Simulation summary

formula, case, method, remark, deformation energy of the substrate [eV], E(adsorbate in adsorbed geometry) − E(relaxed free adsorbate) [eV], interaction energy between the deformed adsorbate and the deformed surface [eV], nonlocal vdW term of the adsorption energy [eV]
"RuCp2 adsorbed on GaAs(110), with one OH on each top Ga and one H on each top As", associative (non-dissociative) adsorption at 0.74 nm⁻², r2SCAN+rVV10, "the surface is metastable, as it has a lower form", 0.04, 0.02, -0.71, -0.37